{"formula": "adsorbed TiI4 on a fluorinated monoclinic HfO2 (-111) surface carrying 18.3 F atoms per nm²", "case": "coverage 0.76 per nm², intact", "xc": "r²SCAN+rVV10", "remark": "not checked against measurements; the surface is metastable, as it has a lower form; a bond of the surface opens", "E_slab+ads − E_slab − E_ads,free [eV]": -0.62}
{"formula": "a rearranged form of amorphous InGaZnO4 with OH, after adsorbing 6.9 HF per nm²", "case": "1.16 nm² cell", "xc": "r²SCAN+rVV10", "remark": "a rebuilt layer, which a real surface needn't reach; from a provisional projection; one patch of a glass that a learned potential made", "mean H-O ICOHP for added H bonded to 1 O [eV]": -9.17, "mean ICOBI per H–O bond, added H with 1 O neighbours": 0.73}
{"formula": "a-SiO2 (4.1 OH/nm²)", "case": "reaction O-H* + AlMe3 → O-AlMe2* + CH4 (AlMe3 = trimethylaluminium) at a full inhibitor layer of acetic acid (bound by AcOH + OH* → C2H3O2* + H2O; 3.4 per nm²), less one molecule per cell,, 1.45 nm² cell, gas at 10 Pa", "xc": "transition-state theory on r²SCAN+rVV10", "remark": "not checked against measurements; one patch of a glass that a learned potential made; the slab has a lower form; with estimated vibrations", "log10 k_des (k_des in s⁻¹) for the gaseous product at 250 °C": 12.5, "log10 of the reaction probability at 250 °C": -1.3}
{"formula": "a-Al2O3-coated a-InGa3Zn2O8", "case": "mean line of the regular In atoms inside the amorphous InGa3Zn2O8 in a stack", "xc": "PBEsol on HSE06 geometries", "remark": "one small model of the interface", "1σ site-to-site variation in initial-state ΔBE(In 3d) [eV]": 0.20}
{"formula": "Si(111), with one CH3 on each top Si atom", "case": "surface Si atom (bonded to 3 Si, and to F of the adsorbate; 2.0 Å below the adsorbate-free surface's top heavy atom) beside reacted BF3 (split into CH3BF2 (with CH3 from the slab, with no bond to the surface) and F (on Si)), coverage 0.87 per nm²", "xc": "r²SCAN+rVV10", "remark": "other products may be lower", "interatomic distance between bonded Si atoms [Å]": 2.35, "Si–F bond length to the adsorbate [Å]": 1.65}
{"formula": "the reaction CH3CH(CH3)CH3* → CH3C(CH3)CH3* + H* on Ru(10-15)", "xc": "r²SCAN+rVV10//rev-vdW-DF2", "remark": "the same calculation in rev-vdW-DF2 missed its lab check", "intrinsic activation energy of the surface step, from the adsorbed reactant [eV]": 0.45, "apparent activation energy relative to the gas-phase reactant [eV]": -0.55}
{"formula": "Sc-substituted wurtzite AlN (41.7% cation-site substitution)", "case": "(0001) film at 0% biaxial strain, one quasi-random Al28Sc20N48 cell, single domain", "xc": "GGA-PBEsol", "remark": "not checked against measurements", "e31 piezoelectric coefficient [C m⁻²]": -0.83, "e15 piezoelectric coefficient [C m⁻²]": -0.20, "e31,f piezoelectric coefficient of a substrate-clamped film [C m⁻²]": -3.91}
{"formula": "polar o-phase (Pca21) ZrO2 (011) film with 8 layers of metal ions and vacuum on both sides", "case": "polar axis c, with 1 H2O taken up on each face and 1 × (H⁺ taken off on the positive face and H⁺ added on the negative face) per 38 Å² cell", "xc": "one-shot HSE06 on r²SCAN+rVV10 orbitals and geometries", "remark": "not checked against measurements; rough, as the bare film leaves this phase", "total adsorption energy E_ads of H2O per cell, referenced to the clean film (negative = exothermic) [eV]": -1.995}